- GeSiO$_{4}$ in P2$_{1}$, V$_{\mathrm{O}}^{0}$ (site 3 of 4), 24 atoms per supercell, pure elements as reference: MACE-MPA-0+D3(BJ) (machine-learned potential) defect formation energy 4.5 eV
- SnGeSe$_{4}$ in P-3m1, Sn$_{\mathrm{Se}}^{0}$ (next to 3 Sn), 24 atoms per supercell, pure elements as reference: LDA (remark: doubtful: it includes the strain energy of another functional's geometry) defect formation energy 0.0 eV